BaO-terminated cubic perovskite-type barium stannate (001)–tin(100) interface by r2SCAN+rVV10 → interfacial separation 2.77 Å
rhombohedral trifluoride-type aluminum fluoride (112̄0)–platinum(001) interface by r2SCAN+rVV10 → interfacial separation 2.70 Å
germanium dioxide (110) (rutile type)–iridium(001) interface by r2SCAN+rVV10 → interfacial separation 1.78 Å
Au(111) on PbF2(110) (fluorite structure) by r2SCAN+rVV10 → interfacial separation 2.90 Å
B-type pentoxide-type niobium pentoxide (110)–chromium(110) interface by r2SCAN+rVV10 → interfacial separation 1.03 Å
Cu3Au(111) on C(0001) (graphite structure) by r2SCAN+rVV10 → interfacial separation 3.53 Å
matlockite-type bismuth oxychloride (001)–silver(001) interface by r2SCAN+rVV10 → interfacial separation 2.74 Å
litharge-type tin monoxide (001)–silver(111) interface by r2SCAN+rVV10 → interfacial separation 2.55 Å
TiN(001) on ZrO2(110) (polar orthorhombic hafnia structure) by r2SCAN+rVV10 → interfacial separation 2.04 Å
Ca-terminated orthorhombic perovskite-type calcium zirconate (010)–aluminum(111) interface by r2SCAN+rVV10 → interfacial separation 2.43 Å
titanium dioxide (101) (rutile type)–CuAu(101) interface by r2SCAN+rVV10 → interfacial separation 2.12 Å
rock salt-type potassium bromide (001)–nickel(001) interface by r2SCAN+rVV10 → interfacial separation 2.58 Å
antifluorite-type lithium oxide (111)–titanium nitride (001) interface by r2SCAN+rVV10 → interfacial separation 2.10 Å
CoAl(110) on ZrO2(−111) (baddeleyite structure) by r2SCAN+rVV10 → interfacial separation 1.37 Å
Cu3Au(111) on Si3N4(0001) (β-silicon nitride structure) by r2SCAN+rVV10 → interfacial separation 1.86 Å
zircon-type yttrium orthovanadate (100)–copper(001) interface by r2SCAN+rVV10 → interfacial separation 1.81 Å
ilmenite-type magnesium titanate (101̄4)–tin(100) interface by r2SCAN+rVV10 → interfacial separation 2.26 Å
orthorhombic perovskite-type sodium tantalate (001)–ruthenium(0001) interface by r2SCAN+rVV10 → interfacial separation 1.55 Å
titanium dioxide (101) (rutile type)–silver(111) interface by r2SCAN+rVV10 → interfacial separation 2.17 Å
rutile-type ruthenium dioxide (110)–aluminum(111) interface by r2SCAN+rVV10 → interfacial separation 0.63 Å
Sr-terminated orthorhombic perovskite-type strontium hafnate (101)–sodium(110) interface by r2SCAN+rVV10 → interfacial separation 2.72 Å
zirconia(101) (tetragonal zirconia type)–cadmium(0001) interface by r2SCAN+rVV10 → interfacial separation 2.71 Å
Mo(110) on Pd-ended PdCoO2(0001) (delafossite structure) by r2SCAN+rVV10 → interfacial separation 2.20 Å
CuAu(101) on C(001) (diamond structure) by r2SCAN+rVV10 → interfacial separation 1.94 Å
delafossite-type PtCoO₂(112̄0)–iron(110) interface by r2SCAN+rVV10 → interfacial separation 1.88 Å
monoclinic tungsten trioxide-type tungsten trioxide (001)–bismuth(0001) interface by r2SCAN+rVV10 → interfacial separation 1.78 Å
β-NaFeO2-type magnesium silicon nitride (010)–tungsten(110) interface by r2SCAN+rVV10 → interfacial separation 1.89 Å
Pd(001) on InTaO4(010) (wolframite structure) by r2SCAN+rVV10 → interfacial separation 1.97 Å
antifluorite-type lithium oxide (111)–CuAu(101) interface by r2SCAN+rVV10 → interfacial separation 2.52 Å
SnO2-terminated cubic perovskite-type barium stannate (001)–platinum(001) interface by r2SCAN+rVV10 → interfacial separation 2.13 Å
Pd(001) on GeO2(0001) (quartz structure) by r2SCAN+rVV10 → interfacial separation 2.66 Å
rutile-type zinc fluoride (100)–tungsten(110) interface by r2SCAN+rVV10 (remark: the interface didn't stay intact) → interfacial separation 1.41 Å